{"compound": "Rh1 Sc3 Zn2", "space_group": "P4/mmm, tetragonal", "system": "fixed Y3RhZn2 cell", "method": "r²SCAN", "density of states within about 0.2 eV of the Fermi level [states/eV per atom]": 0.749}
{"compound": "Ag1 In1 Mg1 Pt1", "space_group": "F-43m, cubic", "method": "SG4", "density of states within about 0.2 eV of the Fermi level [states/eV per atom]": 0.291, "mean Fermi velocity [10⁵ m/s]": 11.63, "Drude plasma energy (mean over directions) [eV]": 7.751, "resistivity times mean free path, ρλ (mean over directions) [10⁻¹⁶ Ω m²]": 9.572}
{"compound": "As3 Hf2 Sn1", "space_group": "P-4m2, tetragonal", "system": "fixed Hf2GeAs3 cell", "method": "SCAN", "density of states within about 0.2 eV of the Fermi level [states/eV per atom]": 0.230}
{"compound": "ε-titanium(II) oxide", "method": "HSE12", "density of states within about 0.2 eV of the Fermi level [states/eV per atom]": 0.047}
{"compound": "Ba1 Cd1 Sr2", "space_group": "I4/mmm, tetragonal", "method": "GGA-PBEsol", "density of states within about 0.2 eV of the Fermi level [states/eV per atom]": 0.948, "shear modulus (Hill average) [GPa]": 10.64, "Young's modulus (Hill average) [GPa]": 26.15, "elastic constant C11 [GPa]": 29.45, "elastic constant C12 [GPa]": 9.12, "elastic constant C13 [GPa]": 11.35}
{"compound": "Mg1 Ni4 Ti1", "space_group": "F-43m, cubic", "method": "r²SCAN", "density of states within about 0.2 eV of the Fermi level [states/eV per atom]": 0.680, "Drude plasma energy (mean over directions) [eV]": 2.661, "resistivity times mean free path, ρλ (mean over directions) [10⁻¹⁶ Ω m²]": 19.12}
{"compound": "C2 N2 Nb1 Ti3", "space_group": "Cmmm, orthorhombic", "method": "GGA-PBEsol", "density of states within about 0.2 eV of the Fermi level [states/eV per atom]": 0.361, "shear modulus (Hill average) [GPa]": 208.8, "Young's modulus (Hill average) [GPa]": 507.0, "Poisson's ratio (Hill average)": 0.214, "longitudinal speed of sound in a polycrystal [km/s]": 9.739, "transverse speed of sound in a polycrystal [km/s]": 5.874}
{"compound": "C1 O1 V2", "space_group": "R3m, rhombohedral", "method": "WC", "density of states within about 0.2 eV of the Fermi level [states/eV per atom]": 0.663, "mean Fermi velocity [10⁵ m/s]": 3.192}
{"compound": "Ge3 Pb1 Si1", "space_group": "Imm2, orthorhombic", "system": "+3% strain along [010], no Poisson relaxation", "method": "GGA-PBEsol", "density of states within about 0.2 eV of the Fermi level [states/eV per atom]": 0.123, "energy relative to the unstrained cell [meV/atom]": 6.456, "uniaxial stress, positive in tension [GPa]": 2.605}
{"compound": "Nb2 Rh1 V1", "space_group": "P4/mmm, tetragonal", "system": "(001) biaxial strain, ε∥ = +4.5%, ε⊥ = 0", "method": "HSE", "density of states within about 0.2 eV of the Fermi level [states/eV per atom]": 0.639, "mean Fermi velocity [10⁵ m/s]": 3.700, "energy relative to the unstrained cell [meV/atom]": 90.63, "mean in-plane stress, positive in tension [GPa]": 18.71}
{"compound": "Al3 Ga1 Ge2 Sc3", "space_group": "P-62m, hexagonal", "method": "TASK", "density of states within about 0.2 eV of the Fermi level [states/eV per atom]": 0.369}
{"compound": "C4 V3 Zr1", "space_group": "Pm-3m, cubic", "method": "HSE", "density of states within about 0.2 eV of the Fermi level [states/eV per atom]": 0.404, "shear modulus (Hill average) [GPa]": 211.6, "Young's modulus (Hill average) [GPa]": 513.3, "elastic constant C11 [GPa]": 611.8, "elastic constant C12 [GPa]": 141.2, "elastic constant C44 [GPa]": 197.1}